{"formula": "Sc₂S₃(001)/Ta₃N₅(001)", "xc": "r²SCAN+rVV10 with HSE06 band edges", "VBM of the film relative to the substrate [eV]": -0.181, "CBM of the film relative to the substrate [eV]": -0.484}
{"formula": "Ba₂ZnN₂(110)/CuGaSe₂(101)", "xc": "r²SCAN+rVV10 with HSE06 band edges", "VBM of the film relative to the substrate [eV]": -0.386, "CBM of the film relative to the substrate [eV]": -0.566}
{"formula": "Ag₂BaSnS₄(010)/CaMg₂As₂(101̄1)", "xc": "r²SCAN+rVV10 with HSE06 band edges", "VBM of the film relative to the substrate [eV]": -1.26, "CBM of the film relative to the substrate [eV]": -1.78}
{"formula": "SrO(100)/Ba₄As₂O(001)", "xc": "r²SCAN+rVV10 with HSE06 band edges", "VBM of the film relative to the substrate [eV]": -2.28, "CBM of the film relative to the substrate [eV]": 1.36}
{"formula": "AgScO₂(112̄0)/tetragonal ZrO₂(101)", "xc": "r²SCAN+rVV10 with HSE06 band edges", "VBM of the film relative to the substrate [eV]": 1.53, "CBM of the film relative to the substrate [eV]": -0.637}
{"formula": "LaSF(101)/cubic SrZrO₃(100), coincidence cell 3", "xc": "r²SCAN+rVV10 with HSE06 band edges", "VBM of the film relative to the substrate [eV]": 1.10, "CBM of the film relative to the substrate [eV]": -1.40}
{"formula": "Pnma YF3(010) on Fd-3m Si(110), fit 2", "xc": "r²SCAN+rVV10 with HSE06 band edges", "VBM of the film relative to the substrate [eV]": -6.51, "CBM of the film relative to the substrate [eV]": 2.69}
{"formula": "cubic GeTe(100)/Ba₂ZnAs₂(010)", "xc": "r²SCAN+rVV10 with HSE06 band edges", "VBM of the film relative to the substrate [eV]": 0.467, "CBM of the film relative to the substrate [eV]": -0.368}